Calculated properties

- bare Mo(110), surface Mo atom (bonded to 10 Mo, and to 2 Cl and Mo of the adsorbate; 0.3 Å above the adsorbate-free surface's top heavy atom; one of 2 alike) beside reacted MoCl5 (split into ClMo (on Mo) and 4 × Cl (on Mo)), coverage 0.89 per nm²: r2SCAN+rVV10 (remark: other products may be lower) shortest Mo–Mo bond length 2.72 angstrom, d_max(Mo–Mo) 3.27 angstrom, Mo–Cl(ads) bond length 2.59 angstrom, Mo–Mo bond length to the adsorbate 2.70 angstrom